{"formula": "PScTi2", "sg": "Cmcm, No. 63", "xc": "r2SCAN", "energy of formation [eV per atom]": -0.9}
{"formula": "YSc4Ni5", "sg": "P4/mmm", "xc": "r2SCAN", "energy of formation [eV per atom]": -0.4}
{"formula": "Br12Pb3Rb5", "sg": "P-62m, No. 189", "xc": "r2SCAN+rVV10", "energy of formation [eV per atom]": -1.5}
{"formula": "RuI2Br", "sg": "Amm2", "xc": "r2SCAN+rVV10", "energy of formation [eV per atom]": -0.2}
{"formula": "Br6CaHgK2", "sg": "R3, No. 146", "xc": "r2SCAN+rVV10", "energy of formation [eV per atom]": -1.6}
{"formula": "Ca4PuSe5", "sg": "I4/mmm, No. 139", "xc": "r2SCAN+rVV10", "energy of formation [eV per atom]": -2.2}
{"formula": "Ag3AlBa", "sg": "Cmcm, No. 63", "xc": "r2SCAN", "energy of formation [eV per atom]": -0.2}
{"formula": "AlMnS5Sr2", "sg": "P1, No. 1", "xc": "r2SCAN", "energy of formation [eV per atom]": -1.7}